Calculated properties

With r²SCAN, we obtain for Ta$_2$NbSi (Ama2, #40) (remark: doubtful: the cell and its end members may not have kept one structure) an alloy formation enthalpy from the Pm-3n parent compounds Nb$_3$Si and Ta$_3$Si of 1.303 meV/atom.